{"compound": "ordered MgSe0.125Te0.875", "space_group": "P3m1, no. 156", "method": "HSE06", "enthalpy of formation [eV per atom]": -1.08}
{"compound": "Ti5Ge", "space_group": "Cmmm, no. 65", "method": "PBEsol", "enthalpy of formation [eV per atom]": -0.29}
{"compound": "NbSn2", "space_group": "I4/mmm, no. 139", "method": "PBEsol", "enthalpy of formation [eV per atom]": -0.17}
{"compound": "MgHg2Te3", "space_group": "Cmc21", "method": "r2SCAN", "enthalpy of formation [eV per atom]": -0.47}
{"compound": "ScTaC2", "space_group": "R3m", "method": "OFR2", "enthalpy of formation [eV per atom]": -0.46}
{"compound": "MgPtTe", "space_group": "F-43m, no. 216", "method": "r2SCAN", "enthalpy of formation [eV per atom]": -0.73}
{"compound": "Cs2Ga2As2O", "space_group": "C2/m, no. 12", "method": "SCAN", "remark": "doubtful: it includes the strain energy of another functional's geometry", "enthalpy of formation [eV per atom]": -0.95}
{"compound": "Zn2TiSnO6", "space_group": "R3, no. 146", "method": "HSE06", "enthalpy of formation [eV per atom]": -2.03}
{"compound": "ScGeS", "space_group": "P4/nmm, no. 129", "method": "r²SCAN+SOC", "enthalpy of formation [eV per atom]": -1.34}
{"compound": "Rh3Sn", "space_group": "Pm-3m, no. 221", "method": "rSCAN", "enthalpy of formation [eV per atom]": -0.26}
{"compound": "Ru3As2", "space_group": "P-3m1, no. 164", "method": "MS0", "enthalpy of formation [eV per atom]": -0.14}
{"compound": "HfAgSn", "space_group": "P63mc, no. 186", "method": "WC", "remark": "doubtful: it includes the strain energy of another functional's geometry", "enthalpy of formation [eV per atom]": -0.22}
{"compound": "BeMgSn2As4", "space_group": "I-42m", "method": "SCAN", "enthalpy of formation [eV per atom]": -0.28}
{"compound": "Ga5PAsSb3", "space_group": "R3m, no. 160", "method": "SevenNet-0 (machine-learned potential)", "enthalpy of formation [eV per atom]": -0.20}
{"compound": "W2RuNi", "space_group": "P4/mmm, no. 123", "method": "RPA@r²SCAN", "enthalpy of formation [eV per atom]": 0.05}
{"compound": "CaAgAl6", "space_group": "P4/mmm, no. 123", "method": "PBEsol", "enthalpy of formation [eV per atom]": -0.13}